| Compound | Case | Method | Remark | Result |
|---|---|---|---|---|
| reaction Si2H6* → 2 SiH3* on Si-terminated IrSi(011) (axes b < a < c) precovered with 4.4 PF3 per nm² | surface cell area 1.57 nm² | harmonic transition-state theory on RPBE//rev-vdW-DF2 | an adsorbed state may be short-lived; only an estimate, as no saddle converged; further bonds break past the saddle | log10 of the reverse reaction rate per site in s⁻¹ at unit coverages and 300 °C -1.4 |
| reaction IrO(Cp)* → Ir(Cp)* + O* on Ir(100) | - | harmonic transition-state theory on RPBE//rev-vdW-DF2 | - | log10 of the reverse reaction rate per site in s⁻¹ at unit coverages and 300 °C -1.7 |
| SiHI$_2$–H bond-breaking step SiH$_2$I$_2$* → SiHI$_2$* + H* on Si-terminated t-MoSi$_2$(112) with 4.0 PF$_3$ nm⁻² preadsorbed | surface cell area 1.24 nm² | harmonic transition-state theory on optB88-vdW//rev-vdW-DF2 | the same calculation in rev-vdW-DF2 missed its lab check on clean surfaces' barriers; the surface itself rearranges; the layer rearranges into a lower form than its reference; an adsorbed state may be short-lived; the layer has a lower arrangement that the search missed; the search may have missed a lower arrangement of the layer; only an estimate, as no saddle converged; may be too fast, as any rise to the separated fragments isn't counted | log10 of the reverse reaction rate per site in s⁻¹ at unit coverages and 300 °C -7.6 |
| the reaction CH3CH2OH* → CH3CHOH* + H* on Mo(110) precovered with 10.7 CO per nm² | 1.12 nm² cell | harmonic transition-state theory on RPBE//rev-vdW-DF2 | includes a transfer of charge that depends on the cell, and is probably overstated | log10 of the reverse reaction rate per site in s⁻¹ at unit coverages and 300 °C -9.2 |
| the reaction CH3OH* → CH3* + OH* on Ru(10-15) precovered with 8.9 CO per nm² | 1.35 nm² cell | harmonic transition-state theory on RPBE//rev-vdW-DF2 | the layer rearranges into a higher form than its reference, and a lower one may exist; the search may have missed a lower arrangement of the layer | log10 of the reverse reaction rate per site in s⁻¹ at unit coverages and 300 °C 0.3; base-10 logarithm of the reaction probability per incident gas molecule at 300 °C, if not blocked by the layer -20.2 |
| the reaction Cu(hfac)2* → Cu(hfac)* + hfac* on Al/Cu-terminated θ-CuAl2(101) | hfac: hexafluoroacetylacetonate | harmonic transition-state theory on r2SCAN+rVV10//rev-vdW-DF2 | the same calculation in rev-vdW-DF2 missed its lab check on barriers; the surface itself rearranges; the program warned about an electronic state; it probably has a faster way to split; no saddle was found on the path; further bonds break past the saddle | log10 of the reverse reaction rate per site in s⁻¹ at unit coverages and 300 °C 0.3 |
| reaction RhCp(CO)2* → Rh(cyclo[CCHCHCHCH])(CO)2* + H* on Rh(211) | - | harmonic transition-state theory on optB88-vdW//rev-vdW-DF2 | the same calculation in rev-vdW-DF2 missed its lab check on barriers; an adsorbate's ring lies on the surface, and has nearly left its metal; the barrier may be too low, as DFT didn't follow the whole path; it probably has a faster way to split | log10 of the reverse reaction rate per site in s⁻¹ at unit coverages and 300 °C 8.8 |
| decomposition of surface-bound Al(CH$_3$)$_3$F to surface-bound Al(CH$_3$)$_3$ and fluorine adatom on Pt(111) | - | harmonic transition-state theory on RPBE//rev-vdW-DF2 | a bond is so stretched that an adsorbate may be little more than its pieces; a lower minimum than the products' lies just after the saddle | log10 of the reverse reaction rate per site in s⁻¹ at unit coverages and 300 °C 10.9 |
| iodine transfer from adsorbed SiI$_3$N(C(CH$_3$)(NCH$_3$))(CH$_3$) to the Co/Si-terminated CoSi$_2$(110) surface leaving adsorbed SiI$_2$N(C(CH$_3$)(NCH$_3$))(CH$_3$) | - | harmonic transition-state theory on optB88-vdW//rev-vdW-DF2 | the same calculation in rev-vdW-DF2 missed its lab check on barriers; the saddle has no imaginary mode on a rigid slab; DFT didn't follow the whole path | log10 of the reverse reaction rate per site in s⁻¹ at unit coverages and 300 °C -7.6; log10 of the reactive sticking probability at 300 °C -0.1 |
| Cp abstraction from adsorbed AlH2Cp, giving adsorbed AlH$_2$ and adsorbed Cp, on Al/Ru-terminated RuAl(110) | - | harmonic transition-state theory on r2SCAN+rVV10//rev-vdW-DF2 | the same calculation in rev-vdW-DF2 missed its lab check on barriers; only an estimate, as no saddle converged; the slab's lower magnetic state isn't used; further bonds break past the saddle | log10 of the reverse reaction rate per site in s⁻¹ at unit coverages and 300 °C 8.0; log10 of the reactive sticking probability at 300 °C 0.0 |
| Al(CH$_3$CH(CH$_2$)CH$_3$)3Cl* → Al(CH$_3$CH(CH$_2$)CH$_3$)3* + Cl* step on η2-CuAl(001), Al/Cu-terminated, Miller indices for b < c < a | - | harmonic transition-state theory on optB88-vdW//rev-vdW-DF2 | the same calculation in rev-vdW-DF2 missed its lab check on barriers; a pose with a barely broken bond is lower | log10 of the reverse reaction rate per site in s⁻¹ at unit coverages and 300 °C 6.9 |
| elementary step SiH$_4$* → SiH$_3$* + H* on the Si termination of NbSi$_2$(10$\bar{1}$2) at 6.5 nm⁻² Br precoverage | surface cell area 1.53 nm² | harmonic transition-state theory on RPBE//rev-vdW-DF2 | the surface itself rearranges | log10 of the reverse reaction rate per site in s⁻¹ at unit coverages and 300 °C 6.7; base-10 logarithm of the reaction probability per incident gas molecule at 300 °C, if not blocked by the layer -13.9 |
| reaction Si3H8* → SiH3SiH2* + SiH3* on Ni-terminated δ-Ni2Si(100) (axes b < a < c) precovered with 5.7 CO per nm² | surface cell area 1.05 nm² | harmonic transition-state theory on RPBE//rev-vdW-DF2 | the layer rearranges into a higher form than its reference, and a lower one may exist; the barrier may be too high, as the path starts above the reactants' lowest state | log10 of the reverse reaction rate per site in s⁻¹ at unit coverages and 300 °C -6.0 |
| Al(CH$_3$)$_3$* → Al(CH$_3$)$_2$* + CH$_3$* on the (111) face of Al$_3$Sc, Al/Sc-terminated, with 8.6 CH$_3$ nm⁻² preadsorbed | surface cell area 1.16 nm² | harmonic transition-state theory on RPBE//rev-vdW-DF2 | the barrier may be too high, as the path starts above the reactants' lowest state | log10 of the reverse reaction rate per site in s⁻¹ at unit coverages and 300 °C 5.3; base-10 logarithm of the reaction probability per incident gas molecule at 300 °C, if not blocked by the layer -33.1 |
| SiHCl$_3$* dissociation to SiHCl$_2$* + Cl* on the (110) face of Si-terminated Mo$_3$Si carrying 3.7 N(CH$_3$)$_2$ per nm² | surface cell area 1.35 nm² | harmonic transition-state theory on RPBE//rev-vdW-DF2 | the layer rearranges into a higher form than its reference, and a lower one may exist; the barrier may be too high, as the path starts above the reactants' lowest state; the search may have missed a lower arrangement of the layer; a lower path may have been missed; DFT didn't follow the whole path | log10 of the reverse reaction rate per site in s⁻¹ at unit coverages and 300 °C -2.4 |
| decomposition of surface-bound CH$_3$Cl to surface-bound CH$_3$ and chlorine adatom on Cu(111) | - | harmonic transition-state theory on RPBE//rev-vdW-DF2 | - | log10 of the reverse reaction rate per site in s⁻¹ at unit coverages and 300 °C 3.6; log10 of the reactive sticking probability at 300 °C -9.9 |